[r2SCAN meta-GGA] Ti₃CrC₄ (R-3m): maximum magnetic moment on an individual atom = 1.55 Bohr magnetons, magnetization = 0.00 T, abs(P(EF)) = 0.00 %, energy by which FM order is favored over the best competing order = -9.2 meV per magnetic atom
[r2SCAN meta-GGA] Mn₄Ni₉Hg₆ (P4/m): maximum magnetic moment on an individual atom = 3.70 Bohr magnetons, magnetization = 0.85 T, abs(P(EF)) = 3 %, energy by which FM order is favored over the best competing order = 5 meV per magnetic atom